Simulation summary

Q: What does ωB97X give for AlCOY [P6_3mc, No. 186]?
A: The onset of strong absorption (10 per μm) is 8.086 eV, the reflectance at 589 nm is 11.77 %, the refractive index at 589 nm is 2.045, the extinction coefficient at 589 nm is 0.000, the refractive index at 193 nm is 2.368 and the extinction coefficient at 193 nm is 0.000.

Q: What does DFT-LDA give for BaPb2Te3 [P-3m1, No. 164] (+0.5% equibiaxial strain in (0001))?
A: The onset of strong absorption (10 per μm) is 1.752 eV, the reflectance at 589 nm is 53.55 %, the refractive index at 589 nm is 5.838, the extinction coefficient at 589 nm is 1.875, the refractive index at 193 nm is 1.393 and the extinction coefficient at 193 nm is 1.244.